DFT results

gas-phase reaction FeCl → Fe + Cl
functional: ωB97M(2)//PBE0-D3(BJ)
remark: a ground state's spin is unsure
bond dissociation enthalpy at 298 K: 342.6 kJ mol⁻¹

gas-phase reaction Si(SiCl3)(NMe2)3 → Si(NMe2)3 + SiCl3
functional: CCSD(T)//PBE0-D3(BJ)
bond dissociation enthalpy at 298 K: 351.9 kJ mol⁻¹

gas-phase reaction SeCl(NEtMe) → SeCl + NEtMe
functional: r2SCAN-D4//PBE0-D3(BJ)
remark: not checked against measurements
bond dissociation enthalpy at 298 K: 215.1 kJ mol⁻¹

the gas-phase reaction V(NtBu)(OEt)3 → V(NtBu)(OEt)2 + OEt
functional: ωB97M-V//PBE0-D3(BJ)
remark: not checked against measurements; unsure, as CCSD(T) disagrees
bond dissociation enthalpy at 298 K: 332.4 kJ mol⁻¹
G(products) − G(reactants) at 298 K and 1 bar: 264 kJ mol⁻¹
G(products) − G(reactants) at 500 K and 1 bar: 216 kJ mol⁻¹
G(products) − G(reactants) at 700 K and 1 bar: 169 kJ mol⁻¹

the gas-phase reaction Ge(NMe2)4 → Ge(NMe2)3 + NMe2
functional: CCSD(T)//PBE0-D3(BJ)
remark: not checked against measurements
bond dissociation enthalpy at 298 K: 316.0 kJ mol⁻¹

gas-phase reaction SeHMe → SeH + Me
functional: ωB97M-V//PBE0-D3(BJ)
bond dissociation enthalpy at 298 K: 261.2 kJ mol⁻¹
G(products) − G(reactants) at 298 K and 1 bar: 222 kJ mol⁻¹
G(products) − G(reactants) at 500 K and 1 bar: 195 kJ mol⁻¹
G(products) − G(reactants) at 700 K and 1 bar: 167 kJ mol⁻¹

the gas-phase reaction WBr3 → WBr2 + Br
functional: r2SCAN-D4//PBE0-D3(BJ)
remark: a ground state's spin is unsure
bond dissociation enthalpy at 298 K: 370.9 kJ mol⁻¹

the gas-phase reaction Ir(acac)(chd) → Ir(acac) + chd, acac: acetylacetonato, chd: 1,3-cyclohexadiene
functional: ωB97M-V//PBE0-D3(BJ)
remark: not checked against measurements
bond dissociation enthalpy at 298 K: 401.3 kJ mol⁻¹
G(products) − G(reactants) at 298 K and 1 bar: 343 kJ mol⁻¹
G(products) − G(reactants) at 500 K and 1 bar: 302 kJ mol⁻¹
G(products) − G(reactants) at 700 K and 1 bar: 261 kJ mol⁻¹